Simulation summary

## amorphous Ga-Zn-O with Ga:Zn = 5:1, Ga atom (bonded to 5 O; 3.54 Å from the defect) at interstitial H (charge +1; as a hydroxyl; nearest metals Ga at 2.4 Å, Ga at 2.4 Å, Ga at 2.8 Å, Zn at 2.9 Å and Ga at 3.0 Å)
r2SCAN results
remark: such values missed their lab check; a learned potential made the glass
⁷¹Ga quadrupolar coupling constant C_Q: -16.1 MHz
EFG asymmetry parameter η: 0.55

## Ir(100) with adsorbed CCHCHCHCO
rev-vdW-DF2 results
Bader charge on the adsorbate (net): -0.58 e
adsorption-induced work function change at a coverage of one adsorbate per 1.19 nm²: -0.28 eV
highest harmonic vibrational frequency of the adsorbate: 2989 cm-1

## (101) face of α-cristobalite (SiO2) bearing 4.9 single silanols (≡Si–OH) per square nanometre, reaction OH* + NH3 → NH2* + H2O (surface group's replacement), 1.63 nm² supercell
transition-state theory on RPBE//r2SCAN+rVV10 results
remark: not checked against measurements; a higher saddle may lie on the way
log10 of the reaction rate per free site (s⁻¹) from the gas phase at 1 Torr and 100 °C: -21.5
log10 of the reaction rate per free site (s⁻¹) from the gas phase at 1 Torr and 200 °C: -16.7
log10 of the reaction rate per free site (s⁻¹) from the gas phase at 1 Torr and 300 °C: -13.5
log10 of the reaction rate per free site (s⁻¹) from the gas phase at 1 Torr and 400 °C: -11.3
log10 of the first-order rate constant in s⁻¹ for barrier crossing from the adsorbed state at 100 °C: -16.5
log10 of the first-order rate constant in s⁻¹ for barrier crossing from the adsorbed state at 200 °C: -10.7

## Zr adatom on free-standing 1L 1H-MoSe2 with a MoSe6 nanopore (one Mo and all six Se bonded to it absent)
RPBE on r2SCAN+rVV10 geometries results
remark: not checked against measurements; the empty opening is metastable; a trap on the path costs more to leave; leaving the opening costs more
Eb for penetration through the sheet, from the landing site: 0.00 eV

## Si-Cl hydrolysis of Si(SiH3)3-Cl by H2O (halogen-etched Si cluster model, aqueous), neat H₂O, associative path, 2 added explicit H₂O
PBE0-D3(BJ)/SMD//B3LYP-D4 results
remark: this method missed its lab check
ΔG(separated reactants → reactant complex) at 25 °C: 27.2 kJ/mol
Gibbs free energy of the intermediate (adduct) relative to the separated reactants at 25 °C: 21.1 kJ/mol
ΔG(TS2, Si–Cl cleavage + H transfer) vs. separated reactants at 25 °C: 31.5 kJ/mol
Gibbs free energy of the product complex relative to the separated reactants at 25 °C: 18.1 kJ/mol

## amorphous In-Zn-O with In:Zn = 1:5, O atom (neighbours Zn at 1.91 Å (which has 4 O), Zn at 1.92 Å (4 O), Zn at 2.12 Å (5 O), Zn at 2.14 Å (4 O); 2.78 Å from the defect) at an O vacancy with one H 2.1 Å away (charge 0; as H on metal; the missing O was bonded to 4 Zn; the metals nearest to the vacant site are Zn at 1.9 Å, Zn at 2.0 Å, Zn at 2.1 Å, Zn at 2.4 Å and Zn at 2.7 Å)
HSE06 on r2SCAN geometries results
remark: a learned potential made the glass; it may ionize in a larger cell; this form is never the stable one in HSE06
Ns↑ − Ns↓ in the atom's PAW sphere: 0.008 electrons
spin-up minus spin-down p occupancy of the atom's PAW sphere: 0.042 electrons

## amorphous oxide with a metal composition of In:Ga:Zn = 1:2:1, Zn atom (bonded to 4 O; 2.76 Å from the defect) at an O vacancy holding one H (charge +1; as H on metal; the missing O was bonded to 1 In and 2 Ga; nearest metals Ga at 1.9 Å, In at 2.1 Å, Ga at 2.4 Å, Zn at 2.8 Å and In at 3.6 Å)
r2SCAN results
remark: such values missed their lab check; a learned potential made the glass
C_Q(⁶⁷Zn): 14.4 MHz
EFG asymmetry parameter η: 0.26

## amorphous Ga-Zn-O with Ga:Zn = 2:1, Ga atom (neighbours O at 1.85, 1.87, 1.91 and 2.20 Å; nearest metal Ga at 2.82 Å; 4.17 Å from the defect) at an O vacancy holding one H (charge 0; as H on metal; the missing O was bonded to 2 Ga and 1 Zn; nearest metals Ga at 1.6 Å, Zn at 1.8 Å, Ga at 3.0 Å, Zn at 3.3 Å and Ga at 3.4 Å)
HSE06 on r2SCAN geometries results
remark: not checked against measurements; a learned potential made the glass; this method's Ga and In couplings were 30 to 70% too small in two measured radicals; the isotropic part lacks core polarization; this form is never the stable one in HSE06
⁶⁹Ga isotropic hyperfine coupling constant: 832 MHz
smallest-magnitude principal value of the ⁶⁹Ga hyperfine tensor: 792 MHz
principal ⁶⁹Ga hyperfine coupling constant of intermediate magnitude: 794 MHz
principal value of A(⁶⁹Ga) with the largest magnitude: 909 MHz

## SiH3Cl* → SiH2Cl* + H* step on RhSi(011) with Si termination, MnP prototype, axes b < a < c, and 10.1 F per nm² preadsorbed, surface cell area 1.58 nm²
harmonic transition-state theory on r2SCAN+rVV10//rev-vdW-DF2 results
remark: the same calculation in rev-vdW-DF2 missed its lab check on clean surfaces' barriers; the surface itself rearranges; the layer rearranges into a lower form than its reference; an adsorbed state may be short-lived; the layer has a lower arrangement that the search missed; the saddle has no imaginary mode on a rigid slab; counts from the reactant's rearranged layer; may include a further rebuilding of the surface; the saddle is mainly another motion than the bond's breaking
log10 kf(200 °C) in s⁻¹: 11.1
log10 kf(300 °C) in s⁻¹: 11.2
log10 kf(400 °C) in s⁻¹: 11.3

## rutile GeO2 (P42/mnm), Co on Ge's site, charge -2, spin 3/2, about D2h symmetry, nucleus: Ge with 6 O at 1.81 to 1.93 Å, 2.84 Å from the atom with the most spin, mean of 2 alike
PBEsol on HSE06 geometries results
remark: the isotropic part lacks core polarization
a_iso(⁷³Ge): 4.39 MHz
uniaxial part (A∥ − A_iso)/2 of the Ge-73 hyperfine tensor: -0.08 MHz

## AlN, Al-site Ta (Ta_Al), charge +1, spin 1/2, about Cs symmetry, nucleus: Al with 4 N at 1.86 to 1.90 Å, 3.2 Å from the atom with the most spin, mean of 2 alike
r2SCAN on HSE06 geometries results
remark: the isotropic part lacks core polarization
²⁷Al isotropic hyperfine coupling constant: 24.4 MHz
axial part b of the aluminum-27 hyperfine interaction (A∥ = A_iso + 2b): 1.78 MHz

## near-surface diffusion of atomic H into the Ru(10-10) slab, 10 H per cell (14.4 nm⁻²), the most weakly adsorbed one diffusing from its most stable surface site to the most stable site within 2.15 Å depth while the others stay on the surface, no tunneling
RPBE + harmonic transition-state theory on rescaled rev-vdW-DF2 geometries and vibrations results
remark: not checked against measurements; the saddle leads to a state with another adatom moved
log₁₀ rate constant (s⁻¹) at 200 °C: 0.3
log₁₀ rate constant (s⁻¹) at 300 °C: 2.5
log₁₀ rate constant (s⁻¹) at 400 °C: 4.1

## amorphous In-Ga-O with In:Ga = 1:2, Ga atom (bonded to 4 O at 1.83 to 1.91 Å), defect-free, melt-quenched sample 8
r2SCAN with semicore states results
remark: such values missed their lab check; a learned potential made the glass
⁷¹Ga quadrupolar coupling constant C_Q: 17.3 MHz

## bare monoclinic ZrO2(-111), O atom (bonded to C, and to Zr of the surface; O-C 1.19 Å, O-surface Zr 2.37 Å) of intact adsorbed CoCp(CO)2, coverage 0.75 per nm²
HSE06 ΔSCF on r2SCAN+rVV10 geometries results
remark: not checked against measurements; less sure, as electrons probably drifted into a level that the hole pulls down
core-level O 1s binding-energy shift (relative to O bonded to C in gaseous CoCp(CO)2): -1.09 eV

## cation–anion codoped Pca2₁ ZrO2 (La on 6.25% of cation sites, F on 3.12% of anion sites), zero stress, single Zr30La2O62F2 SQS, lowest-energy unconstrained switching path found, 32 f.u. reversed
HSE06 on r2SCAN+rVV10 geometries results
calculated E_gap (at the transition state): 5.7 eV

## HfSiO4 (I41/amd), Al-Y pair (Al_Si–Y_Hf), charge -1, spin 1/2, about Cs symmetry, nucleus: Si with 4 O at 1.62 to 1.63 Å, 3.49 Å from the atom with the most spin, mean of 2 alike
DD-PBE0 on HSE06 geometries results
remark: the isotropic part lacks core polarization
A_iso(²⁹Si): 1.25 MHz
anisotropic HF interaction constant b for ²⁹Si (defined by A∥ = a + 2b): -0.34 MHz

## V_O defect in the vicinity of the interface between a-Al2O3 and the (11-20) surface of ZnO, distance from interface 1 into ZnO = 3.8 Å, 4 bonds to Zn
HSE06 results
remark: one site in one model; this method missed its lab check
effective correlation energy U for defect charge q = +1: -0.66 eV

## gaseous SnMe(OH)3, name: trihydroxo(methyl)tin
binary-encounter-Bethe (BEB) theory on G0W0 levels//ωB97X-D3(BJ) results
remark: not checked against measurements
Maxwellian electron-impact ionization rate coefficient at Te = 2 eV: 1.7e-16 m³/s
Maxwellian electron-impact ionization rate coefficient at Te = 3 eV: 1.7e-15 m³/s
Maxwellian electron-impact ionization rate coefficient at Te = 5 eV: 1.3e-14 m³/s
Maxwellian electron-impact ionization rate coefficient at Te = 10 eV: 7.8e-14 m³/s

## an extra K atom in amorphous Ta50Si20N30, relaxed from the largest voids, mean over sites
r2SCAN results
remark: a learned potential made the glass
q_Bader(K) at the energy minimum: 0.61 e
QTAIM atomic volume of K at the equilibrium position: 14.2 Å3
magnetic moment of K at rest: 0 μB
nearest-neighbour distance from K at its equilibrium position: 2.52 Å

## F-substituted cubic SrTiO3 (Pm-3m) ([F] = 1.0×10²¹ cm⁻³, 2.08% of O sites), periodically doped with neutral impurities, r2SCAN cell parameters from before doping, excluding SOC
r2SCAN results
remark: not checked against measurements; forms that distort the whole host were lower
rms electron–impurity matrix element times supercell volume at momentum transfer 0.80 Å⁻¹, 0.09 eV from the band edge: 3 eV Å³

## zinc-blende BN, Pt diffusing interstitially, path: the lowest for long-range travel, charge 0
r2SCAN results
remark: not checked against measurements
Em(ΔV/V0 = -1.5%, hydrostatic strain): 4.303 eV
Em(ΔV/V0 = +1.5%, hydrostatic strain): 4.384 eV
activation energy for migration in the most favorable orientation, (001) biaxial strain of -2%: 4.678 eV
activation energy for migration in the most favorable orientation, (001) biaxial strain of +2%: 4.580 eV
Em under [110] uniaxial stress at -1% strain (most favourable orientation): 4.451 eV
Em under [110] uniaxial stress at +1% strain (most favourable orientation): 4.454 eV

## H-covered InN(0001) with a 2×2 N-adatom reconstruction, reaction B(C2H5)3(g) + H* → B(C2H5)2* + C2H6(g) (exchange with a surface group; the molecule's C atom bonds to the surface group's H atom, and the rest of the molecule stays on the surface) at a surface N adatom, 1.30 nm² surface cell
rev-vdW-DF2//r2SCAN+rVV10 results
remark: not checked against measurements
activation energy with respect to the adsorbed reactant: 1.79 eV
ΔE‡ measured from the infinitely separated reactants: 0.50 eV
Ea,rev (from adsorbed products): 2.11 eV

## clean rutile TiO2(110), ordered monolayer of the thiol C11H25NS (R-SH → RS* + H*, R = 11-aminoundecyl, H* on a surface anion), coverage 3.49 molecules nm⁻², 2 per surface cell
rev-vdW-DF2 results
remark: not checked against measurements; sensitive to the slab's thickness; protons moved, so the layer isn't quite the equation's product
per-molecule reaction energy ΔEr (from the uncoated surface and gaseous reactant, ΔEr < 0 favorable): -1.76 eV
ΔE_rxn per unit area (vs uncoated surface + gas, negative if exothermic): -6.1 eV/nm²

## Si–O scission (cluster: Si(CH3)(OH)2-OSiH3, model for: low-k OSG, etchant: aq. OH⁻), no further explicit solvent waters, etchant at 1 M, associative pathway
PBE0-D3(BJ)/SMD//B3LYP-D4 results
remark: this method missed its lab check; with so few waters the barrier may be far off
Gibbs free energy barrier at 25 °C (largest rise from the reactants or any preceding minimum): 62.3 kJ/mol
log10(k_Eyring/s⁻¹) per bond at 25 °C with 1 mol/L etchant: 1.9